| Formula | Space group | Case | Functional | Result |
|---|---|---|---|---|
| LaAu2 | No. 191 | - | PBEsol+D3 | near-Fermi-level density of states (DOS, window half-width ≈ 0.2 eV) 0.787 states/eV per atom; ⟨v_F⟩ 4.665 10⁵ m/s |
| MnNiTi2O6 | No. 146 | - | LDA | highest spin moment of any atom 4.116 Bohr magnetons |
| Hf3Se5S | - | two-dimensional crystal | GLLB-SC | calculated VBM–CBM gap 1.34 eV |
| NbW2 | No. 69 | (010)-oriented surface, 9.1 Å film | PBE | near-Fermi-level density of states (DOS, window half-width ≈ 0.2 eV) 0.755 states/eV per atom |
| Ba4Zn3CdO4Se4 | Pm | - | PBE | cell volume per atom 23.6 Å³/atom |
| In3AsSb2 | Imm2 | (010) surface, 20.3 Å film | r²SCAN | surface energy per unit area 0.45 J/m² |
| MnCuCdAl | P4mm | - | PBEsol | magnetic moment per atom 0.65 μB per atom |
| MoSeS | Pm | - | PBE+D3(BJ) | crystallographic density D_x 6.168 g/cm3; mean distance to the closest neighbouring atom 2.441 Å; average bond length from S to its 3 closest atoms 2.400 Å; average bond length from Se to its 3 closest atoms 2.527 Å |